{"compound": "interstitial H in amorphous In-Ga-Zn oxide (In:Ga:Zn = 3:1:2)", "method": "HSE06", "remark": "a learned potential made the glass; not checked against measurements; some of its traps are shallow in r2SCAN, and may ionise in a larger cell", "standard deviation across sites of the energy of a hydroxyl next to two trapped electrons relative to the hydride in charge state -1 [eV]": 0.44}
{"compound": "bare ruthenium(0001)", "system": "H2 adsorbed on a full inhibitor layer of hexafluoroacetylacetone (enol) (bound by Hhfac → C5HO2F6* + ½ H2; 2.5 per nm²), lateral cell area: 1.57 nm²", "method": "rev-vdW-DF2//r2SCAN+rVV10", "remark": "r2SCAN+rVV10 missed its lab check on layers' densities and losses; the adsorbed molecule has a nearly broken bond", "adsorption energy of the intact molecule, negative when bound [eV]": -0.22}
{"compound": "bare amorphous InGaZnO4", "system": "C atom (in CH3Zn; bonded to 3 H and Zn) of reacted ZnMe2 (split into CH3Zn (on O) and CH3 (on In)), coverage 0.86 per nm²", "method": "PBEsol ΔSCF on r2SCAN+rVV10 geometries", "remark": "not checked against measurements; one small patch, and a learned potential made the glass; other products may be lower", "core-level C 1s binding-energy shift (relative to C bonded to 3 H and Zn in gaseous ZnMe2) [eV]": -0.80}
{"compound": "bulk NiCl2", "space_group": "R-3m", "system": "etch reaction NiCl2(s) + CH3SH(g) → NiCl(SCH3)(g) + HCl(g)", "method": "HSE06-D3(BJ)//r2SCAN+rVV10", "remark": "only r2SCAN+rVV10 has a lab check's verdict", "ΔE_overall per atom removed [eV]": 2.96}
{"compound": "bare Mo(110)", "system": "C atom (bonded to H and 2 C; one of 2 alike) of intact adsorbed RuCp2, coverage 0.89 per nm²", "method": "r2SCAN on r2SCAN+rVV10 geometries", "remark": "partly dissociated, with a bond stretched by over 18%", "Bader charge on C in the ground state [e]": -0.04, "net Bader charge of the core-ionized carbon atom, core-hole charge included [e]": -1.24, "Bader electron gain ΔN of the adsorbate in response to core ionization (overestimates the transferred charge)": 0.85}
{"compound": "CH3CH(CH3)O overlayer on the Al-terminated (110) face of γ-TiAl", "system": "simulation cell of 1.37 nm² in the surface plane", "method": "rev-vdW-DF2", "remark": "the surface itself rearranges; may be far too high, as forms that rebuild the surface were set aside", "WF at 7.3 per nm² [eV]": 2.94, "average Bader charge per adsorbate at a coverage of 7.3 nm⁻² [e]": -0.93}
{"compound": "gas-phase dissociative electron attachment e⁻ + nBuNH2 → CH3CH2CH2CHNH2 + H⁻", "system": "parent molecule: butylamine", "method": "PBE0-D3(BJ)//ωB97X-D3(BJ)", "remark": "not checked against measurements", "thermochemical threshold E_th(0 K) [eV]": 3.13}
{"compound": "isolated HfO2(110) slab of 2 cation layers cleaved from the bulk polar orthorhombic Pmn21 phase", "system": "Miller indices referred to a 3.4 × 5.1 × 3.8 Å cell, clean surface", "method": "r2SCAN+rVV10", "remark": "not checked against measurements", "surface formation energy (mean of both faces) [J m⁻²]": 1.6, "energy difference E − E_m (m: bulk monoclinic P21/c phase) [meV per cation]": 1287.5, "energy of the parent bulk crystal relative to the bulk monoclinic (P21/c) phase [meV per cation]": 109.9, "magnitude of the vacuum potential step across the slab [eV]": 0.00}
{"compound": "short-circuited Al(111)/wurtzite Al0.67Sc0.33N(0001)/Al(111) capacitor", "system": "8 cation planes thick, ordered alloy with zigzag chains of the rarer cation, fcc Al strained to fit the film, abrupt single-domain model, with 1 N added for each outermost cation at its top interface, polarized toward the top interface", "method": "RPBE on r2SCAN+rVV10 geometries", "remark": "not checked against measurements; an electrode reconstructed; a band edge is near the Fermi level in r2SCAN+rVV10, so carriers may spill into the film; an electrode reconstructed in the reference capacitor", "ΔΦ_Bn (top interface, vs. stoichiometric interface) [eV]": -1.02}
{"compound": "isolated Co⁰–As⁰ atom pair", "system": "lowest electronic state found, head-on collision, vs. center-of-mass energy", "method": "scalar-relativistic Hartree-Fock", "remark": "not checked against measurements", "apsis of the collision at 3 eV [angstrom]": 1.865, "apsis of the collision at 10 eV [angstrom]": 1.561, "apsis of the collision at 30 eV [angstrom]": 1.279, "apsis of the collision at 100 eV [angstrom]": 1.009, "apsis of the collision at 300 eV [angstrom]": 0.786, "apsis of the collision at 1000 eV [angstrom]": 0.556}
{"compound": "AlCl3 adsorbed on bare rutile-phase SnO2(110)", "system": "adsorbed without dissociation, 0.78/nm²", "method": "r2SCAN+rVV10", "remark": "partly dissociated, with a bond stretched by over 18%", "Q_Bader(adsorbate), net [e]": 0.37, "vacuum level shift ΔE_vac due to adsorption [eV]": 0.48}
{"compound": "free-standing (100) film of 2 cation layers cut from body-centred tetragonal (P42/mnm) AlN", "system": "Miller indices referred to a 5.3 × 5.3 × 3.1 Å cell, clean surface", "method": "r2SCAN+rVV10", "remark": "not checked against measurements; the film left that phase as it relaxed, and what it became depends on the search", "slab energy in excess of the bulk crystal divided by the total area of both surfaces [J m⁻²]": 1.612, "energy difference ΔE relative to the bulk P63mc wurtzite polymorph [meV per cation]": 893.4, "magnitude of the vacuum potential step across the slab [eV]": 0.00}
{"compound": "diffusion of the Mo vacancy along the coincidence interface of tetragonal MoSi2(110) with Ru(0001)", "system": "matched at 7:19 surface cells, rotated by 4.2°, Ru strained by 1.6% and 1.3%", "method": "r²SCAN", "remark": "this method missed its lab check; an idealized interface", "diffusion barrier along [-111] [eV]": 3.58, "in-plane hopping barrier perpendicular to [-111] [eV]": 3.58, "lowest activation energy for migration along the boundary minus that in the bulk [eV]": -2.32, "migration barrier in the easiest direction minus the bulk's, plus the segregation energy [eV]": -4.06}
{"compound": "COH adsorbed on the Al/Ir-terminated IrAl(110) surface", "method": "rev-vdW-DF2", "d_min(C–Ir), adsorbate C to surface Ir [angstrom]": 1.97, "C–O bond length in the adsorbate [angstrom]": 1.32, "O–H bond length in the adsorbate [angstrom]": 0.98}
{"compound": "Y4PdGa12", "space_group": "Im-3m", "system": "cell and coordinates from the r²SCAN meta-GGA", "method": "r2SCAN with spin–orbit coupling + Boltzmann transport with a constant mean free path", "remark": "not checked against measurements", "three-axis average of the transverse orbital MR at a field-mean free path product of 100 T nm [%]": 8.4, "three-axis average of the transverse orbital MR at a field-mean free path product of 1000 T nm [%]": 220, "relative resistivity change from orbital motion in a longitudinal magnetic field, averaged over three axes at Bℓ = 100 T nm [%]": 5.3, "relative resistivity change from orbital motion in a longitudinal magnetic field, averaged over three axes at Bℓ = 1000 T nm [%]": 44}
{"compound": "(001)-oriented SrTiO3/BaZrO3 perovskite superlattice", "system": "1 and 1 cation planes in turn, stress-free, space group Pc, pseudocubic axes a ≤ b", "method": "LDA", "remark": "not checked against measurements", "unit-cell edge length a [angstrom]": 4.009, "cell parameter along the b axis [angstrom]": 4.009, "c lattice parameter [angstrom]": 4.011, "volume per formula unit [Å^3]": 64.45, "mean bridging-anion bond angle between neighbouring octahedra [°]": 166.3, "maximum deviation of the cell angles from 90° [°]": 0.2}
{"compound": "InAs (F-43m) with Be on 3.12% of the In sites (5.6×10²⁰ cm⁻³)", "system": "periodic array of neutral dopants, at the undoped r2SCAN+rVV10 lattice, no spin-orbit coupling", "method": "HSE06 on r2SCAN geometries", "remark": "this method missed its lab check", "calculated band-gap change ΔE_g for jellium hole doping of the pure host to the same carrier concentration [eV]": -0.008, "upward shift of the absorption onset energy (pristine host, same hole density, uniform neutralising background) [eV]": 0.382, "optical mass of the pristine host at the same hole density with compensating jellium [m_0]": 0.449, "unscreened ħω_p (undoped host, same hole concentration in jellium) [eV]": 1.31}
{"compound": "amorphous In-Ga-Zn-O (In:Ga:Zn = 2:1:2)", "system": "O atom (bonded to 2 In, 1 Ga and 1 Zn; 2.53 Å from the defect) at an O vacancy holding one H (charge +1; as H on metal; the missing O was bonded to 1 In and 2 Ga; nearest metals Ga at 2.1 Å, Ga at 2.4 Å, In at 2.7 Å, Zn at 3.2 Å and Zn at 3.2 Å)", "method": "HSE06 on r2SCAN geometries", "remark": "such values missed their lab check; a learned potential made the glass", "C_Q(¹⁷O) [MHz]": -3.17}
{"compound": "antipolar orthorhombic (Pbca) HfO2 with Sr on 6.25% of the cation sites and compensating vacancies on 3.12% of the O sites", "system": "stress-free, one quasi-random Hf30Sr2O62 cell", "method": "r2SCAN+rVV10", "remark": "not checked against measurements", "calculated bandgap (counting any defect levels) [eV]": 4.6}
{"compound": "boundary of a (41-52) twin in WC (structure type WC)", "method": "r²SCAN", "r_max of interstitial sites (site centre to nearest nucleus) [angstrom]": 2.09}
{"compound": "the product complex of the gas-phase reaction RuCp2 + SiH(NH2)3 → RuHCp + Si(NH2)3(cyclo[CHCHCHCHCH])", "system": "singlet; second reactant: a molecular model of a hydride on nitride; surface modeled: silicon nitride", "method": "ωB97X-D3(BJ)", "entropy difference ΔS vs. free reactants (298 K, 1 bar) [J/(mol K)]": -176.2, "net Hirshfeld charge on the first reactant moiety [e]": 0.01}
{"compound": "an isolated pair of neutral Pd and Ir atoms", "system": "lowest electronic state found, relative to the separate atoms", "method": "scalar-relativistic r2SCAN", "remark": "not checked against measurements", "interaction energy at a separation of 0.9 Å [eV]": 418.2, "interaction energy at a separation of 1 Å [eV]": 252.7}
{"compound": "perovskite (SrTiO3)_8 cell with Ga occupying 1 and Ta occupying 1 of the Ti positions", "system": "lowest arrangement found, stress-free, space group R3, pseudocubic axes a ≤ b ≤ c, single domain at 0 K and fixed strain", "method": "PBEsol", "remark": "the same calculation in r2SCAN+rVV10 missed its lab check; functionals disagree over twofold along one direction; functionals disagree on whether it's polar; the cell is polar, so this may be a frozen ferroelectric's response; omits the quantum motion that keeps real SrTiO3 non-polar", "isotropic average of the static dielectric tensor": 155, "static relative permittivity along the a axis": 155, "total (electronic + ionic) dielectric constant along b": 155, "static relative permittivity along the c axis": 155}
{"compound": "m-phase HfO2(001) on an amorphous SiO2 layer", "system": "O atom (bonded to 1 Si at 1.64 Å and 2 Hf at 2.00 to 2.35 Å; 3.4 Å from the defect's centre; at the interface) at an O vacancy (charge 0; 0.2 Å into the monoclinic HfO2 from the interface) in a stack", "method": "PBEsol ΔSCF on HSE06 geometries", "remark": "atoms' shifts narrowly missed their lab check; one small model of the interface", "E_B(O 1s) − mean E_B(O 1s, interior of defect-free monoclinic HfO2) [eV]": 0.38, "initial-state contribution to the O 1s core-level shift relative to the average line inside defect-free monoclinic HfO2 [eV]": -0.29, "core-hole screening contribution to the O 1s binding energy shift, referenced to the average over interior sites of defect-free m-HfO2 [eV]": 0.67}